Compound, System, Method, Remark, "Activation energy difference relative to bulk diffusion, along the easiest direction [eV]", "Activation energy in the easiest direction minus the bulk value, plus the segregation energy [eV]"
Re diffusion along the coincidence interface of Rh(111) with Al-terminated α-Al2O3(0001), "matched at 3:1 surface cells, rotated by 30°, Al2O3 strained by -2.2% and -2.2%", RPBE, the same calculation in r2SCAN missed its lab check; an idealized interface; not relaxed in its magnetic state; the cell's two interfaces act on each other across the thin layer, -0.71, -0.96
W diffusion along the Σ17 (530)[001] symmetric tilt grain boundary in bcc Mo, -, r2SCAN, this method missed its lab check; may depend on the cell's width, -2.01, -2.00